Calculated properties

Calculations on LiCu2TaSeS3 in Cm with HSE06 yield a volume per atom of 24.1 Å3/atom.
Calculations on Pb2ZrTiO6 in #123 with PBEsol yield a volume per atom of 13.2 Å3/atom.
With SCAN+rVV10, we obtain for GdIn2 in #191 a volume per atom of 24.9 Å3/atom.
Calculations on MgHg5SeTe5 in #156 (-1.5% strain applied along the [1-100] axis) with HSE06 yield a theoretical energy band gap of 0.16 eV.
Calculations on Pd2AuTe6 in #162 (-2.4% biaxial strain parallel to (0001)) with HSE06 (remark: doubtful) yield a DOS near EF (about ±0.2 eV) of 0.447 states/eV per atom.
Calculations on β-CoB4O7 (collinear AFM, moments changing sign from one (001) plane to the next) with MS-B86bl yield a highest spin magnetic moment among all atomic sites of 2.707 μB.
With MACE-MPA-0 (machine-learned potential), we obtain for HgAlN3O6 in #146 a Voigt–Reuss–Hill shear modulus of 3.53 GPa, a Hill-averaged Young's modulus of 9.17 GPa, an elastic constant C11 of 10.30 GPa, an elastic constant C12 of 5.36 GPa, an elastic constant C13 of 4.74 GPa and an elastic constant C33 of 19.47 GPa.
Calculations on SnZnHf2O6 in #146 with rev-vdW-DF2 yield a hole conductivity effective mass (directional harmonic mean) of 1.162 m0 and a median photon energy hν for optical transitions of 6.791 eV.
Calculations on W in #227 (+2.25% biaxial strain parallel to (001)) with vdW-DF3-opt2 yield a DOS near EF (about ±0.2 eV) of 1.220 states/eV per atom, a strain energy of 6.269 meV per atom and an average of the two in-plane principal stresses (tension taken as positive) of 3.520 GPa.
Calculations on chalcopyrite AgGaTe2 (-0.5% strain applied along the [110] axis) with HSE06 yield an a-axis lattice constant of 6.358 Å, a lattice parameter c of 12.19 Å, a volumetric mass density of 5.835 g/cm3, an average nearest-neighbour interatomic distance of 2.678 Å, a shortest Te–neighbor distance in the first coordination shell of 2.640 Å and a d_max from Te to its first coordination shell of 2.795 Å. Experiment gives unstrained AgGaTe2 (chalcopyrite, I-42d) a = 6.301, c = 11.96 Å (298 K) and a density of 6.05 g/cm³ (X-ray).
Calculations on Ti5Co6Cu in Immm (+3% uniaxial strain along [001], other dimensions held) with EAM (force field) (remark: doubtful: it relaxed to a cell whose proportions differ from the given one's by over 8%) yield a strain energy of 7.196 meV per atom and a longitudinal stress in uniaxial tension (+) or compression (−) of 5.451 GPa.
With r²SCAN, we obtain for Sr4Rh3P in Pmm2 a DOS near EF (about ±0.2 eV) of 0.619 states/eV per atom, a Voigt–Reuss–Hill shear modulus of 19.49 GPa, a Hill-averaged Young's modulus of 51.33 GPa, an isotropic Poisson ratio (VRH) of 0.317, a polycrystalline longitudinal elastic wave velocity vl of 3.702 km s⁻¹ and an aggregate shear-wave velocity VS of 1.915 km s⁻¹.